Computed values

crystal & case & functional & mean Born charge of silicon [e] & mean Born charge of zirconium [e] & mean Born charge of oxygen [e] \\
\hline
monoclinic (P21/c) ZrO2 with Si on 6.25% of the cation sites & clamped to the polar phase's (001) plane at -3% biaxial strain, in its own lowest orientation, one quasi-random Zr30Si2O64 cell & r2SCAN+rVV10 & 4.37 & 5.26 & -2.60 \\